DFT results

Calculations on a sheet of Ge with PBE+D3(BJ) yield a density of states within about 0.2 eV of the Fermi level of 0.132 states/eV per atom.
As measured, unstrained PtFe (CuAuI type, P4/mmm) has an ordered moment of 2.8 μB (for Fe, 300 K, ordered, moment parallel to c, neutron diffraction). With PBE, we obtain for PtFe (space group Pm-3m) (on the lattice of CoFe) a density of states within about 0.2 eV of the Fermi level of 1.293 states/eV per atom, a mean Fermi velocity of 3.741 10⁵ m/s, a spin polarisation near the Fermi level of -43.95 % and a largest spin moment on one atom of 2.471 μB.
With PBEsol, we obtain for face-centered cubic Nb a density of states within about 0.2 eV of the Fermi level of 1.494 states/eV per atom and a mean Fermi velocity of 5.141 10⁵ m/s.
Calculations on NaHg$_2$ (space group Fd$\bar{3}$m) (at 2.5 GPa) with PBEsol (remark: doubtful) yield a density of states within about 0.2 eV of the Fermi level of 0.350 states/eV per atom.